Computed values

Crystal & Symmetry & System & experiment & Functional & Remark & Result \\
\hline
AuScO$_2$ & P6$_3$/mmc & - & - & DFT (r2SCAN) & - & high-frequency dielectric constant ε$_∞$ (r2SCAN) 6.59 \\
La$_4$Ir$_2$I & R$\bar{3}$m & - & - & r2SCAN+rVV10 & - & net magnetic moment μ 0.00 Bohr magnetons per atom \\
ordered Mg$_{0.6}$Hg$_{0.4}$Se & I$\bar{4}$m2 & - & - & DFT (r2SCAN) & - & net magnetic moment μ 0.00 Bohr magnetons per atom \\
Sc$_2$W$_3$Si$_4$ & Pnma & - & - & DFT (r2SCAN) & - & modulus of elasticity in shear 112 GPa; elastic modulus (E) 280 GPa \\
ordered Mg$_{0.5}$Hg$_{0.25}$Zn$_{0.25}$S & I$\bar{4}$2m & - & - & DFT (r2SCAN) & - & net magnetic moment μ 0.00 Bohr magnetons per atom \\
C$_6$H$_{12}$O & Pc & As at the O position (AsO) & - & r2SCAN+rVV10, against HSE06's band edges & - & donor level below the CBM 3.85 eV; acceptor ionization energy 4.58 eV; deepest defect level measured from the nearest band edge 3.31 eV; defect-related photoluminescence (PL) peak energy 4.03 eV; classical capture barrier height in the configuration coordinate diagram 7.33 eV \\
InMoS$_2$ & P$\bar{6}$m2 & - & - & DFT (r2SCAN) & - & net magnetic moment μ 0.00 Bohr magnetons per atom \\
Mg$_2$GaSbO$_6$(2$\bar{1}$$\bar{1}$6) & R3 & - & - & DFT (r2SCAN) & - & surface energy σ 1.63 J m⁻² \\
Ni6GaSi & Fm-3m & - & - & DFT (r2SCAN) & - & mean atomic volume 10.7 Å3/atom \\
SrCu4Si2 & Cmmm & (010) surface & - & RPBE & - & RPBE-calculated carbon adsorption energy ΔE_C* 3.55 eV \\
NiGe$_2$ & Cmce & Se interstitial ($\mathrm{Se_{i}}$) & - & DFT (r2SCAN) & with one Ge atom pushed out of its site, with the framework broken & binding energy of a single interstitial Se atom -2.93 eV \\
Mg$_3$V$_2$O$_8$ & Cmce & - & - & hybrid DFT (HSE06) & - & net magnetic moment μ 0.00 Bohr magnetons per atom \\
CaCo$_3$V$_4$O$_{12}$ & P1 & - & - & r2SCAN+U & - & enthalpy of formation -2.21 eV/atom \\
Mg$_8$Mn$_3$O$_{11}$ & R$\bar{3}$m & - & - & r2SCAN+U & - & density 4.14 g/cc; formation energy ΔE$_{cp}$ relative to the most competing phases 14 meV atom⁻¹ \\
LaSn$_2$(0 1 0) & Cmmm & - & - & DFT (r2SCAN) & on (010), O next to La, H to La and Sn & r²SCAN barrier height ΔE‡ for dissociating adsorbed H$_2$O 0.87 eV; DFT-r2SCAN reaction barrier for H$_2$O dissociation starting from the free molecule and clean surface 0.21 eV; r²SCAN transition state energy for dissociative chemisorption of H$_2$O 0.207 eV \\
Al$_5$As$_3$Se$_3$ & Pmm2 & - & - & DFT (r2SCAN) & - & mean atomic volume 24.1 Å3/atom \\
Ti2SiN & P63/mmc & neutral N vacancy, N-rich & - & DFT (r2SCAN) & - & E$_{form}$ 4.23 eV \\
chalcopyrite LiAlTe$_2$(1 0 1) & - & - & - & band alignment in G0W0 (on r2SCAN's bands) & from the mean of two faces 0.9 eV apart; about 0.3 eV more on a face of like energy & G₀W₀ ionisation potential (IP) 6.61 eV; G0W0 electron affinity of the most stable surface 2.87 eV \\
γ-GeTe & - & - & GeTe (R3m): density 6.14 g/cm³, cohesive energy 589 kJ/mol (heats of formation) & r2SCAN+rVV10 & - & density 6.22 g/cc; formation energy ΔE$_{cp}$ relative to the most competing phases 42 meV atom⁻¹; cohesive energy (E$_{coh}$) 3.31 eV/atom \\
MgIn$_2$GeO$_6$ & R3 & - & - & DFT (r2SCAN) & - & enthalpy of formation -2.06 eV/atom \\
ordered Mg$_{0.5}$Hg$_{0.5}$Se$_{0.5}$S$_{0.5}$ & P3m1 & - & - & r2SCAN+rVV10 & - & net magnetic moment μ 0.00 Bohr magnetons per atom \\
ordered Mg$_{0.2}$Hg$_{0.8}$Te & I$\bar{4}$ & - & - & DFT (r2SCAN) & - & high-frequency dielectric constant ε$_∞$ (r2SCAN) 11.60 \\
Y$_7$Mg$_3$Ge$_8$ & P2$_1$ & - & - & DFT (r2SCAN) & - & density 5.29 g/cc; formation energy ΔE$_{cp}$ relative to the most competing phases 13 meV atom⁻¹; cohesive energy (E$_{coh}$) 4.45 eV/atom; DOS at E$_F$ 0.46 per eV per atom \\
Sc$_3$S$_4$ & I4/mmm & - & - & r2SCAN+rVV10 & - & modulus of elasticity in shear 62 GPa; elastic modulus (E) 152 GPa \\